DFT results

Rb2BaSnI6 (space group R3); r2SCAN+SOC (remark: doubtful); directionally averaged hole effective mass (harmonic mean) 1.201 mₑ
PbSr4Se5 (space group I4/m, no. 87); DFT-r2SCAN; directionally averaged hole effective mass (harmonic mean) 0.408 mₑ
Zn4Mg2S5Se (space group Pmm2, no. 25); BEEF-vdW (remark: doubtful: the gap is so narrow that the bands may be inverted); directionally averaged hole effective mass (harmonic mean) 0.499 mₑ
SnGe3RuP4 (space group P1, no. 1); DFT-PBEsol; directionally averaged hole effective mass (harmonic mean) 1.167 mₑ; polycrystalline shear modulus in the Voigt-Reuss-Hill approximation 68.01 GPa; Hill-averaged Young's modulus 168.0 GPa; highest Γ-point phonon frequency of the simulation cell 395.0 cm-1; formation energy referenced to the P1 phases of Ge4RuP4 and Sn4RuP4 29.44 meV atom⁻¹; polycrystalline Poisson's ratio ν (Hill average) 0.235
TaMg2N3 (space group C2/m, no. 12); DFT-r2SCAN; directionally averaged hole effective mass (harmonic mean) 0.518 mₑ
Rb4IrO4 (space group C2/m); DFT-PBEsol (remark: doubtful: the gap is so narrow that the bands may be inverted); directionally averaged hole effective mass (harmonic mean) 7.099 mₑ
Y2SiC2N6 (space group C2/m, no. 12); DFT-r2SCAN (remark: doubtful); directionally averaged hole effective mass (harmonic mean) 1.363 mₑ
LiYRhSb (space group F-43m); DFT-PBEsol; directionally averaged hole effective mass (harmonic mean) 0.313 mₑ; polycrystalline shear modulus in the Voigt-Reuss-Hill approximation 55.88 GPa; Hill-averaged Young's modulus 142.8 GPa; C11 161.8 GPa; C12 79.51 GPa
Be5STe4 (space group Imm2, no. 44); DFT-r2SCAN; directionally averaged hole effective mass (harmonic mean) 0.350 mₑ
ScNaFr2Br2Cl4 (space group I4/mmm, no. 139); DFT-PBEsol; directionally averaged hole effective mass (harmonic mean) 1.408 mₑ; polycrystalline shear modulus in the Voigt-Reuss-Hill approximation 11.36 GPa; Hill-averaged Young's modulus 28.75 GPa; C11 39.68 GPa; C12 12.65 GPa
CaBa2Na3P2Sb (space group Amm2, no. 38); r2SCAN+D4; directionally averaged hole effective mass (harmonic mean) 0.450 mₑ; highest Γ-point phonon frequency of the simulation cell 224.1 cm-1; formation energy referenced to the P-62m phases of Na3Ba3P2Sb and Na3Ca3P2Sb 8.525 meV atom⁻¹
Al5PAs3Sb (space group Imm2, no. 44); vdW-DF (remark: doubtful); directionally averaged hole effective mass (harmonic mean) 0.288 mₑ
AlGa3S2Te4 (space group P1); DFT-r2SCAN; directionally averaged hole effective mass (harmonic mean) 0.487 mₑ; highest Γ-point phonon frequency of the simulation cell 466.1 cm-1; formation energy referenced to the Imm2 phases of Ga2STe2 and Al2STe2 1.667 meV atom⁻¹
MgPb2S2Se (space group Immm); AM05; directionally averaged hole effective mass (harmonic mean) 0.233 mₑ
SnCa2Te3 (space group P-3m1, no. 164); DFT-r2SCAN; directionally averaged hole effective mass (harmonic mean) 0.348 mₑ
RhAuO2 (space group P63/mmc, no. 194); PBEsol+SOC (remark: doubtful: the gap is so narrow that the bands may be inverted); directionally averaged hole effective mass (harmonic mean) 3.511 mₑ
HgZnAu2Cs2Te4 (space group C222, no. 21); rev-vdW-DF2; directionally averaged hole effective mass (harmonic mean) 0.534 mₑ; highest Γ-point phonon frequency of the simulation cell 189.4 cm-1; formation energy referenced to the Cmme phases of CsAuHgTe2 and CsAuZnTe2 3.109 meV atom⁻¹
Cd4SSe2Te (space group P3m1, no. 156); mTASK; directionally averaged hole effective mass (harmonic mean) 0.390 mₑ
CsBi2F7 (space group Cmmm); DFT-PBEsol; directionally averaged hole effective mass (harmonic mean) 0.789 mₑ; polycrystalline shear modulus in the Voigt-Reuss-Hill approximation 17.03 GPa; Hill-averaged Young's modulus 45.86 GPa; polycrystalline Poisson's ratio ν (Hill average) 0.347; polycrystalline longitudinal elastic wave velocity vl 3.532 km/s
AgSeO3 (space group P21/m, no. 11); DFT-PBEsol (remark: doubtful); directionally averaged hole effective mass (harmonic mean) 2.870 mₑ
AlInBeSe4 (space group I-4, no. 82); DFT-r2SCAN; directionally averaged hole effective mass (harmonic mean) 0.427 mₑ
HfAg2I6 (space group R-3, no. 148); DFT-PBEsol; directionally averaged hole effective mass (harmonic mean) 0.769 mₑ
ilmenite-type CaPbO3 (space group R-3); DFT-PBEsol (remark: doubtful); directionally averaged hole effective mass (harmonic mean) 2.482 mₑ
Mg4ZnSe5 (space group I4/m); DFT (LDA) (remark: doubtful); directionally averaged hole effective mass (harmonic mean) 0.569 mₑ
Si2Te3S (space group C2, no. 5); DFT-PBEsol; directionally averaged hole effective mass (harmonic mean) 0.644 mₑ; polycrystalline shear modulus in the Voigt-Reuss-Hill approximation 11.72 GPa; Hill-averaged Young's modulus 28.89 GPa; highest Γ-point phonon frequency of the simulation cell 471.2 cm-1; formation energy referenced to the I-42d phases of SiS2 and SiTe2 21.20 meV atom⁻¹; polycrystalline Poisson's ratio ν (Hill average) 0.232
Zn3CdMg2S6 (space group P3m1, no. 156); DFT-PBEsol (remark: doubtful); directionally averaged hole effective mass (harmonic mean) 0.632 mₑ
ZnCd2MgS4 (space group Pm, no. 6); rMS-RPBEl; directionally averaged hole effective mass (harmonic mean) 0.549 mₑ
Pb3ZnSTeSe2 (space group Amm2); MS1; directionally averaged hole effective mass (harmonic mean) 0.279 mₑ
TiZrZnMgN4 (space group P2/m, no. 10); DFT-PBEsol (remark: doubtful); directionally averaged hole effective mass (harmonic mean) 0.741 mₑ
stannite-type CZSiS; DFT-PBEsol; directionally averaged hole effective mass (harmonic mean) 0.486 mₑ; polycrystalline shear modulus in the Voigt-Reuss-Hill approximation 37.47 GPa; Hill-averaged Young's modulus 98.97 GPa; C11 124.0 GPa; C12 76.84 GPa
SnHgNa2SSe3 (space group Cm, no. 8); DFT-r2SCAN (remark: doubtful); directionally averaged hole effective mass (harmonic mean) 1.481 mₑ
NaK2Sb (space group F-43m, no. 216); DFT-PBEsol; directionally averaged hole effective mass (harmonic mean) 0.300 mₑ; polycrystalline shear modulus in the Voigt-Reuss-Hill approximation 8.32 GPa; Hill-averaged Young's modulus 21.48 GPa; C11 24.04 GPa; C12 13.58 GPa